{"formula": "Nd3Zn11", "sg": "Immm", "xc": "r²SCAN", "L*": 81, "CIELAB a*": 2, "CIELAB b*": -1, "chroma (C*ab)": 2}
{"formula": "SrAu2Ge2", "sg": "P4/nmm", "xc": "r²SCAN", "L*": 76, "CIELAB a*": 3, "CIELAB b*": 4, "chroma (C*ab)": 5}
{"formula": "Ru2HfGa", "sg": "P4/mmm", "xc": "r²SCAN", "L*": 71, "CIELAB a*": -2, "CIELAB b*": -2, "chroma (C*ab)": 3}
{"formula": "YSc4Ga5", "sg": "P4/mmm", "xc": "r²SCAN", "L*": 81, "CIELAB a*": 1, "CIELAB b*": 0.00, "chroma (C*ab)": 1}